DFT results

Calculations on the reaction Mo(cht)(CO)2* + H2 → Mo(cht)(CO)2(H2) (which leaves the surface) on amorphous Al2O3 with 7.2 OH per nm², carrying the product of Mo(cht)(CO)3 → Mo(cht)(CO)2* + CO (1.11 nm² cell, gas at 10 Pa) with transition-state theory on rev-vdW-DF2//r2SCAN+rVV10 (remark: not checked against measurements; one patch of a glass that a learned potential made; the slab has a lower form) yield a log10(net TOF / s⁻¹) at 150 °C, without competing reactions of -6.0, a log10(net TOF / s⁻¹) at 250 °C, without competing reactions of -4.0, a log10(net TOF / s⁻¹) at 350 °C, without competing reactions of -2.7 and a log10(net TOF / s⁻¹) at 450 °C, without competing reactions of -1.8.
Calculations on the reaction O-H* + Ru(EtCp)2 → O-Ru(EtCp)* + EtCpH (Ru(EtCp)2 = bis(ethylcyclopentadienyl)ruthenium) at a full inhibitor layer of butyltrihydroxysilane (bound by Si(nBu)(OH)3 → SiC4H11O3* + H*; 2.8 per nm²), less one molecule per cell, on SiOCH, modeled as methylated amorphous SiO2 with 2.8 Si-CH3 and 1.4 OH per nm² (1.45 nm² cell, gas at 10 Pa) with transition-state theory on ωB97M-V//r2SCAN+rVV10 (remark: not checked against measurements; one patch of a glass that a learned potential made; the slab may have a lower form; with estimated vibrations) yield a log10(net TOF / s⁻¹) at 150 °C, without competing reactions of -24.0, a log10(net TOF / s⁻¹) at 250 °C, without competing reactions of -19.7 and a log10(net TOF / s⁻¹) at 350 °C, without competing reactions of -16.7.
Calculations on the reaction RuO4 → RuO3* + O* on (0001) face of ruthenium with atomic oxygen adsorbed in one of every four hcp hollows (2×2 periodicity) (1.01 nm² cell, gas at 10 Pa) with transition-state theory on optB88-vdW//r2SCAN+rVV10 (remark: r2SCAN+rVV10 missed its lab check on sticking probabilities; a lower, reacted state exists; its electronic state is in doubt; the product can fall back, so it assumes a further step that takes 1 s) yield a log10(net TOF / s⁻¹) at 150 °C, without competing reactions of -2.2, a log10(net TOF / s⁻¹) at 250 °C, without competing reactions of -1.7, a log10(net TOF / s⁻¹) at 350 °C, without competing reactions of -1.4 and a log10(net TOF / s⁻¹) at 450 °C, without competing reactions of -1.2.
With transition-state theory on optB88-vdW//r2SCAN+rVV10, we obtain for the reaction [S]* + TaCl5 → Cl* + [S]TaCl4* at a full inhibitor layer of butanethiol (bound by BuSH → C4H9* + S* + ½ H2; 2.7 per nm²) on W (110), bare (1.48 nm² cell, gas at 10 Pa) (remark: not checked against measurements; an unconfirmed saddle; the product can fall back, so it assumes a further step that takes 1 s; the separated products may be too high; with estimated vibrations) a log10(net TOF / s⁻¹) at 250 °C, without competing reactions of -9.1, a log10(net TOF / s⁻¹) at 400 °C, without competing reactions of -10.2 and a log10(net TOF / s⁻¹) at 550 °C, without competing reactions of -10.9.
With transition-state theory on ωB97M-V//r2SCAN+rVV10, we obtain for the reaction Ru(tmm)(CO)3 → Ru(tmm)(CO)2* + CO (Ru(tmm)(CO)3 = tricarbonyl(trimethylenemethane)ruthenium) at a full inhibitor layer of trimethoxy(propyl)silane (bound by Si(nPr)(OMe)3 + H* → SiC5H13O2* + CH4O; 2.5 per nm²) on a-HfO2 (6.7 OH/nm²) (1.19 nm² cell, gas at 10 Pa) (remark: not checked against measurements; from a constrained structure, not a true saddle; one patch of a glass that a learned potential made; the final products' energy is unknown; with estimated vibrations) a log10(net TOF / s⁻¹) at 150 °C, without competing reactions of -54.9, a log10(net TOF / s⁻¹) at 250 °C, without competing reactions of -44.5 and a log10(net TOF / s⁻¹) at 350 °C, without competing reactions of -37.4.
Calculations on the reaction N-H* + PH3 → N-PH2* + H2 on NH2/NH-terminated amorphous Si3N4 (4.3 NH2/nm², 4.3 NH/nm²) (1.16 nm² cell, gas at 10 Pa) with transition-state theory on ωB97M-V//r2SCAN+rVV10 (remark: r2SCAN+rVV10 missed its lab check on sticking probabilities; its edge-sharing tetrahedra may be unusually reactive; one patch of a glass that a learned potential made; the slab has a lower form) yield a log10(net TOF / s⁻¹) at 150 °C, without competing reactions of -25.4, a log10(net TOF / s⁻¹) at 250 °C, without competing reactions of -20.5, a log10(net TOF / s⁻¹) at 350 °C, without competing reactions of -17.1 and a log10(net TOF / s⁻¹) at 450 °C, without competing reactions of -14.7.
Calculations on the reaction MoCl5 → MoCl4* + Cl* at a full inhibitor layer of 1,2,4-triazole (bound by triazole → C2H2N3* + ½ H2; 5.6 per nm²) on clean TiN(100) surface (1.78 nm² cell, gas at 10 Pa) with transition-state theory on rev-vdW-DF2//r2SCAN+rVV10 (remark: not checked against measurements; its electronic state is in doubt; the product can fall back, so it assumes a further step that takes 1 s; with estimated vibrations) yield a log10(net TOF / s⁻¹) at 250 °C, without competing reactions of -9.7, a log10(net TOF / s⁻¹) at 400 °C, without competing reactions of -9.0 and a log10(net TOF / s⁻¹) at 550 °C, without competing reactions of -10.0.